DFT results

DFT-r2SCAN gives a Zn atom (neighbours O at 1.99, 2.06 and 2.07 Å; H at 1.64 Å; nearest metal In at 2.90 Å; 1.64 Å from the defect) at an O vacancy with one H 2.7 Å away (charge -1; as H on metal; the missing O was bonded to 1 In, 1 Ga and 1 Zn; the metals nearest to the vacant site are Ga at 1.6 Å, Zn at 1.7 Å, In at 2.3 Å, Zn at 3.2 Å and Zn at 3.7 Å) in amorphous oxide with a metal composition of In:Ga:Zn = 5:1:6 (remark: such values missed their lab check; a learned potential made the glass; it may ionize in a larger cell; metals trap two of the electrons, and in HSE06 such forms are almost never as stable as charge +1) a C_Q (e²qQ/h) of ⁶⁷Zn of -16.3 MHz and a quadrupolar asymmetry parameter ηQ of 0.61.

LAK on r²SCAN geometries predicts that a Zn atom (bonded to 4 O; 3.16 Å from the defect) at an O vacancy with one H 4.4 Å away (charge +1; as H on metal; the missing O was bonded to 2 Ga and 1 Zn; the metals nearest to the vacant site are Ga at 1.8 Å, Ga at 2.0 Å, Zn at 2.7 Å, Zn at 2.9 Å and Zn at 3.2 Å) in amorphous InGaZnO4 (cooled at 3 K/ps) (remark: such values missed their lab check; a learned potential made the glass) has a C_Q (e²qQ/h) of ⁶⁷Zn of -18.9 MHz.

HSE06 on r²SCAN geometries gives a Zn atom (bonded to 4 O; to 3 O without the defect; 3.83 Å from the defect) at interstitial H (charge +1; as a hydroxyl; nearest metals Ga at 2.3 Å, Ga at 2.4 Å, Ga at 2.6 Å, Zn at 2.6 Å and Zn at 3.0 Å) in amorphous oxide of Ga and Zn in the atomic ratio 2:1 (remark: such values missed their lab check; a learned potential made the glass) a C_Q (e²qQ/h) of ⁶⁷Zn of 35.1 MHz.

DFT-r2SCAN predicts that a Zn atom (bonded to 4 O; 3.98 Å from the defect) at an O vacancy (charge +2; the missing O was bonded to 3 In and 1 Zn; nearest metals In at 2.5 Å, In at 2.6 Å, Zn at 2.7 Å, In at 2.9 Å and In at 3.4 Å) in amorphous oxide with a metal composition of In:Ga:Zn = 3:1:1 (remark: such values missed their lab check; a learned potential made the glass) has a C_Q (e²qQ/h) of ⁶⁷Zn of 18.9 MHz and a quadrupolar asymmetry parameter ηQ of 0.36.

DFT-r2SCAN predicts that a Zn atom (bonded to 4 O; 3.03 Å from the defect) at an O vacancy with one H 2.9 Å away (charge -1; as H on metal; the missing O was bonded to 2 In, 1 Ga and 1 Zn; the metals nearest to the vacant site are Ga at 1.6 Å, In at 1.9 Å, Zn at 2.3 Å, In at 2.3 Å and Zn at 3.0 Å) in amorphous oxide with a metal composition of In:Ga:Zn = 2:1:1 (remark: such values missed their lab check; a learned potential made the glass; it may ionize in a larger cell; metals trap two of the electrons, and in HSE06 such forms are almost never as stable as charge +1) has a C_Q (e²qQ/h) of ⁶⁷Zn of 22.1 MHz and a quadrupolar asymmetry parameter ηQ of 0.85.

DFT-r2SCAN gives a Zn atom (bonded to 4 O; 3.42 Å from the defect) at an O vacancy holding one H (charge +1; as H on metal; the missing O was bonded to 1 In and 2 Zn; nearest metals Zn at 1.7 Å, Zn at 1.7 Å, Zn at 2.8 Å, In at 3.0 Å and In at 3.3 Å) in amorphous In-Ga-Zn oxide (In:Ga:Zn = 1:1:4) (remark: such values missed their lab check; a learned potential made the glass; includes a lasting rearrangement of the glass) a C_Q (e²qQ/h) of ⁶⁷Zn of 16.5 MHz and a quadrupolar asymmetry parameter ηQ of 0.67.

HSE06 on r²SCAN geometries gives a Zn atom (bonded to 4 O; 3.85 Å from the defect) at an O vacancy holding one H (charge +1; as H on metal; the missing O was bonded to 1 In and 3 Zn; nearest metals Zn at 1.7 Å, In at 1.9 Å, Zn at 2.2 Å, Zn at 2.7 Å and In at 3.3 Å) in amorphous oxide of In and Zn in the atomic ratio 1:2 (remark: such values missed their lab check; a learned potential made the glass; the sign means little, as η is near 1) a C_Q (e²qQ/h) of ⁶⁷Zn of 12.8 MHz.

DFT-r2SCAN gives a Zn atom (bonded to 4 O; 3.98 Å from the defect) at an O vacancy holding one H (charge +1; as H on metal; the missing O was bonded to 4 Zn; nearest metals Zn at 1.9 Å, Zn at 2.0 Å, Zn at 2.1 Å, Zn at 2.7 Å and Zn at 3.4 Å) in amorphous In-Zn oxide (In:Zn = 1:3) (remark: such values missed their lab check; a learned potential made the glass) a C_Q (e²qQ/h) of ⁶⁷Zn of 25.6 MHz and a quadrupolar asymmetry parameter ηQ of 0.18.

HSE06 on r²SCAN geometries predicts that a Zn atom (bonded to 4 O; 3.07 Å from the defect) at an O vacancy holding one H (charge +1; as H on metal; the missing O was bonded to 1 Ga and 3 Zn; nearest metals Ga at 1.9 Å, Zn at 2.1 Å, Zn at 2.7 Å, Ga at 2.8 Å and Zn at 3.1 Å) in amorphous oxide of Ga and Zn in the atomic ratio 1:1 (remark: such values missed their lab check; a learned potential made the glass) has a C_Q (e²qQ/h) of ⁶⁷Zn of 23.5 MHz.

HSE06 on r²SCAN geometries predicts that a Zn atom (with a share of the trapped electrons; neighbours O at 1.95, 1.95 and 2.25 Å; nearest metal Zn at 2.35 Å; 2.14 Å from the defect) at an O vacancy holding one H (charge -1; as H on metal; the missing O was bonded to 1 In and 3 Zn; nearest metals Zn at 1.9 Å, Zn at 2.0 Å, Zn at 2.1 Å, In at 2.6 Å and Zn at 3.1 Å) in amorphous oxide of In and Zn in the atomic ratio 1:5 (remark: such values missed their lab check; a learned potential made the glass; metals trap two of the electrons, and in HSE06 such forms are almost never as stable as charge +1) has a C_Q (e²qQ/h) of ⁶⁷Zn of 33.2 MHz and a quadrupolar asymmetry parameter ηQ of 0.85.

LAK on r²SCAN geometries predicts that a Zn atom (bonded to 4 O; 3.82 Å from the defect) at interstitial H (charge +1; as a hydroxyl; nearest metals Zn at 2.3 Å, Zn at 2.3 Å, Zn at 2.5 Å, Zn at 2.6 Å and Zn at 2.6 Å) in amorphous Ga-Zn oxide (Ga:Zn = 1:5) (remark: such values missed their lab check; a learned potential made the glass) has a C_Q (e²qQ/h) of ⁶⁷Zn of 20.5 MHz.

LAK on r²SCAN geometries gives a Zn atom (bonded to 4 O; 3.50 Å from the defect) (the lower in coupling of 2 such) at an O vacancy with one H 3.8 Å away (charge -1; as H on metal; the missing O was bonded to 3 Ga; the metals nearest to the vacant site are Ga at 1.4 Å, In at 2.1 Å, Zn at 2.4 Å, Ga at 3.3 Å and Ga at 3.4 Å) in amorphous In-Ga-Zn oxide (In:Ga:Zn = 1:3:2) (remark: such values missed their lab check; a learned potential made the glass; metals trap two of the electrons, and in HSE06 such forms are almost never as stable as charge +1) a C_Q (e²qQ/h) of ⁶⁷Zn of 14.6 MHz.

HSE06 on r²SCAN geometries predicts that a Zn atom (bonded to 4 O; 3.40 Å from the defect) at an O vacancy with one H 2.2 Å away (charge -1; as H on metal; the missing O was bonded to 1 In, 1 Ga and 2 Zn; the metals nearest to the vacant site are Zn at 1.4 Å, Ga at 1.5 Å, Zn at 2.0 Å, In at 2.4 Å and Zn at 3.4 Å) in amorphous oxide with a metal composition of In:Ga:Zn = 4:2:3 (remark: such values missed their lab check; a learned potential made the glass; it may ionize in a larger cell; metals trap two of the electrons, and in HSE06 such forms are almost never as stable as charge +1) has a C_Q (e²qQ/h) of ⁶⁷Zn of 8.2 MHz.

DFT-r2SCAN gives a Zn atom (bonded to 4 O at 1.92 to 2.08 Å) in amorphous oxide with a metal composition of In:Ga:Zn = 2:1:2 (defect-free quenched configuration #6) (remark: such values missed their lab check; a learned potential made the glass) a C_Q (e²qQ/h) of ⁶⁷Zn of -18.6 MHz and a quadrupolar asymmetry parameter ηQ of 0.09.

HSE06 on r²SCAN geometries gives a Zn atom (bonded to 4 O; 3.42 Å from the defect) (the higher in coupling of 2 such) at an O vacancy with one H 2.5 Å away (charge -1; as H on metal; the missing O was bonded to 1 Ga and 2 Zn; the metals nearest to the vacant site are Zn at 1.3 Å, Ga at 1.7 Å, Ga at 2.8 Å, Zn at 2.9 Å and Zn at 3.4 Å) in amorphous oxide with a metal composition of In:Ga:Zn = 1:3:6 (remark: such values missed their lab check; a learned potential made the glass; metals trap two of the electrons, and in HSE06 such forms are almost never as stable as charge +1) a C_Q (e²qQ/h) of ⁶⁷Zn of 21.4 MHz.

DFT-r2SCAN gives a Zn atom (bonded to 4 O; 3.42 Å from the defect) at an O vacancy with one H 2.5 Å away (charge -1; as H on metal; the missing O was bonded to 2 Ga and 1 Zn; the metals nearest to the vacant site are Ga at 1.4 Å, Zn at 1.6 Å, Ga at 2.9 Å, Ga at 3.4 Å and Zn at 3.4 Å) in amorphous In-Ga-Zn oxide (In:Ga:Zn = 2:3:1) (remark: such values missed their lab check; a learned potential made the glass; metals trap two of the electrons, and in HSE06 such forms are almost never as stable as charge +1) a C_Q (e²qQ/h) of ⁶⁷Zn of 16.9 MHz and a quadrupolar asymmetry parameter ηQ of 0.53.

LAK on r²SCAN geometries predicts that a Zn atom (bonded to 4 O and 1 H; to 4 O without the defect; 2.08 Å from the defect) at interstitial H (charge -1; as H on metal; nearest metals In at 1.8 Å, Zn at 2.1 Å, Ga at 2.7 Å, Zn at 3.1 Å and Ga at 3.5 Å) in amorphous In-Ga-Zn oxide (In:Ga:Zn = 3:2:1) (remark: such values missed their lab check; a learned potential made the glass; usually not the lowest form at this charge) has a C_Q (e²qQ/h) of ⁶⁷Zn of 23.9 MHz.

HSE06 on r²SCAN geometries gives a Zn atom (bonded to 4 O; 3.74 Å from the defect) at an O vacancy holding two H (charge 0; as two H on metals; the missing O was bonded to 3 In and 1 Zn; nearest metals Zn at 1.9 Å, In at 2.1 Å, In at 2.2 Å, In at 2.8 Å and In at 3.0 Å) in amorphous In-Zn oxide (In:Zn = 1:1) (remark: such values missed their lab check; a learned potential made the glass) a C_Q (e²qQ/h) of ⁶⁷Zn of 28.1 MHz.

DFT-r2SCAN predicts that a Zn atom (bonded to 4 O; 3.40 Å from the defect) at interstitial H (charge -1; as a hydroxyl; nearest metals Zn at 2.4 Å, Zn at 2.4 Å, Zn at 2.4 Å, Zn at 2.7 Å and Ga at 2.9 Å) in amorphous oxide of Ga and Zn in the atomic ratio 1:2 (remark: such values missed their lab check; a learned potential made the glass; it may ionize in a larger cell; metals trap two of the electrons, and in HSE06 such forms are almost never as stable as charge +1; includes a lasting rearrangement of the glass) has a C_Q (e²qQ/h) of ⁶⁷Zn of 14.2 MHz and a quadrupolar asymmetry parameter ηQ of 0.60.

DFT-r2SCAN gives a Zn atom (bonded to 4 O and 1 H; to 5 O without the defect; 1.87 Å from the defect) at an O vacancy with one H 3.6 Å away (charge -1; as H on metal; the missing O was bonded to 3 In and 1 Zn; the metals nearest to the vacant site are In at 1.7 Å, In at 2.0 Å, In at 2.3 Å, In at 3.5 Å and In at 3.9 Å) in amorphous oxide with a metal composition of In:Ga:Zn = 10:1:1 (remark: such values missed their lab check; a learned potential made the glass; it may ionize in a larger cell; metals trap two of the electrons, and in HSE06 such forms are almost never as stable as charge +1) a C_Q (e²qQ/h) of ⁶⁷Zn of 12.3 MHz and a quadrupolar asymmetry parameter ηQ of 0.69.

HSE06 on r²SCAN geometries predicts that a Zn atom (bonded to 4 O; 3.70 Å from the defect) at an O vacancy holding one H (charge -1; as H on metal; the missing O was bonded to 4 In; nearest metals In at 1.7 Å, In at 2.4 Å, In at 2.5 Å, In at 2.5 Å and Zn at 2.8 Å) in amorphous In-Zn oxide (In:Zn = 2:1) (remark: such values missed their lab check; a learned potential made the glass; it may ionize in a larger cell; metals trap two of the electrons, and in HSE06 such forms are almost never as stable as charge +1; includes a lasting rearrangement of the glass) has a C_Q (e²qQ/h) of ⁶⁷Zn of -14.8 MHz.

HSE06 on r²SCAN geometries gives a Zn atom (bonded to 4 O; 3.28 Å from the defect) at an O vacancy holding one H (charge +1; as H on metal; the missing O was bonded to 3 Ga; nearest metals Ga at 1.6 Å, Ga at 2.0 Å, Ga at 3.0 Å, Ga at 3.1 Å and Zn at 3.3 Å) in amorphous oxide of Ga and Zn in the atomic ratio 5:1 (remark: such values missed their lab check; a learned potential made the glass; includes a lasting rearrangement of the glass; the sign means little, as η is near 1) a C_Q (e²qQ/h) of ⁶⁷Zn of -34.6 MHz.

DFT-r2SCAN predicts that a Zn atom (bonded to 5 O at 1.94 to 2.37 Å) in amorphous In-Ga-Zn oxide (In:Ga:Zn = 1:4:1) (defect-free, quenched sample 8) (remark: such values missed their lab check; a learned potential made the glass; the sign means little, as η is near 1) has a C_Q (e²qQ/h) of ⁶⁷Zn of -19.8 MHz and a quadrupolar asymmetry parameter ηQ of 0.99.

DFT-r2SCAN gives a Zn atom (bonded to 4 O; to 6 O without the defect; 2.67 Å from the defect) at an O vacancy holding two H (charge +2; as one H on metal and a hydroxyl; the missing O was bonded to 2 Ga and 1 Zn; nearest metals Ga at 1.6 Å, Zn at 2.7 Å, Ga at 2.8 Å, Ga at 2.8 Å and Ga at 3.1 Å) in amorphous oxide with a metal composition of In:Ga:Zn = 1:2:1 (remark: such values missed their lab check; a learned potential made the glass) a C_Q (e²qQ/h) of ⁶⁷Zn of -14.7 MHz and a quadrupolar asymmetry parameter ηQ of 0.26.

DFT-r2SCAN gives a Zn atom (bonded to 4 O; 2.39 Å from the defect) (the higher in coupling of 2 such) at interstitial H (charge -1; as a hydroxyl; nearest metals Zn at 2.4 Å, Zn at 2.4 Å, Zn at 2.5 Å, In at 2.5 Å and In at 3.1 Å) in amorphous oxide of In and Zn in the atomic ratio 5:1 (remark: such values missed their lab check; a learned potential made the glass; metals trap two of the electrons, and in HSE06 such forms are almost never as stable as charge +1; includes a lasting rearrangement of the glass) a C_Q (e²qQ/h) of ⁶⁷Zn of 35.1 MHz and a quadrupolar asymmetry parameter ηQ of 0.30.

DFT-r2SCAN gives a Zn atom (bonded to 5 O at 1.93 to 2.16 Å) in amorphous In-Ga-Zn oxide (In:Ga:Zn = 1:1:2) (defect-free, quenched sample 8) (remark: such values missed their lab check; a learned potential made the glass) a C_Q (e²qQ/h) of ⁶⁷Zn of 27.1 MHz and a quadrupolar asymmetry parameter ηQ of 0.89.

LAK on r²SCAN geometries gives a Zn atom (bonded to 4 O; 3.80 Å from the defect) at interstitial H (charge -1; as a hydroxyl; nearest metals Zn at 2.2 Å, In at 2.4 Å, In at 2.6 Å, Zn at 2.7 Å and Zn at 2.8 Å) in amorphous oxide with a metal composition of In:Ga:Zn = 2:1:3 (remark: such values missed their lab check; a learned potential made the glass; it may ionize in a larger cell; metals trap two of the electrons, and in HSE06 such forms are almost never as stable as charge +1) a C_Q (e²qQ/h) of ⁶⁷Zn of 23.2 MHz.